When Cd11InHg4Zn8S24 (P3m1) is calculated with vdW-DF2 (remark: doubtful: the moment doesn't fit the electron count, so bands are partly filled on this k-mesh), the largest spin moment on one atom is 0.071 μB. When MgCr3VS8 (R3m) is calculated with DFT-r2SCAN, the largest spin moment on one atom is 2.960 μB. We ran DFT-HSE06 on the (100) face of Sr2MnO3F (P4/nmm) (3.8 Å thick) (remark: not the ground state) and found that its largest spin moment on one atom is 3.361 μB. When CdCoC2O6 (R-3) is calculated with DFT-r2SCAN, the largest spin moment on one atom is 2.668 μB. When EuFCl (P4/nmm) is calculated with HSEsol, the largest spin moment on one atom is 6.734 μB. We ran DFT-r2SCAN on KAgRuF6 (P312) and found that its largest spin moment on one atom is 1.343 μB. When a neutral niobium vacancy in Sr2LaNbN4 (Pmn2_1) (32-atom supercell) is calculated with r²SCANh (remark: doubtful: differences from other cells or methods may come from unequal k-meshes, smearings or other settings), the largest spin moment on one atom is 1.567 μB. When a neutral rubidium vacancy in rubidium hexabromotitanate(IV) (Fm-3m) (36-atom supercell) is calculated with DD-RSH-CAM, the largest spin moment on one atom is 0.038 μB. When MnF2 (Pbcn) is calculated with r²SCAN+rVV10, the largest spin moment on one atom is 4.378 μB. Experimentally, MnF2 (rutile, P42/mnm) has an ordered moment of 5 μB (for Mn). We ran DFT-PBEsol on Ta2VO6 (P-31m) and found that its largest spin moment on one atom is 1.903 μB. We ran DFT-PBEsol on manganese substituting for iron in SrRuFeO6 (P312) (sublattice concentration 1/6) (remark: doubtful) and found that its largest spin moment on one atom is 2.137 μB. When the (10-11) surface of NiSnO3 (R-3) (8.6 Å film) is calculated with SOGGA, the largest spin moment on one atom is 1.549 μB. When CoRhF6 (R-3) is calculated with r²SCAN+rVV10, the largest spin moment on one atom is 2.995 μB. We ran r²SCAN50 on sodium substituting for magnesium in chalcopyrite magnesium silicon diphosphide (I-42d) (sublattice concentration 1/16) and found that its largest spin moment on one atom is 0.091 μB. We ran SCAN+rVV10 on AgCuF6 (R-3) (remark: doubtful: the run may have ended in a false, metastable or unconverged electronic or spin state) and found that its largest spin moment on one atom is 0.000 μB. When BaRuTeO6 (P312) is calculated with HISS, the largest spin moment on one atom is 1.386 μB.